Computed values

According to HSE06, interstitial Au in α-quartz SiO2 (space group P3221) (in its lowest form at each charge) (remark: energies and stresses disagree on it; not checked against measurements) has a pressure coefficient of the (+2/+1) transition level relative to the valence band maximum of 88 meV/GPa and a d(EC − ET)/dp, +2/+1 level of 17 meV/GPa.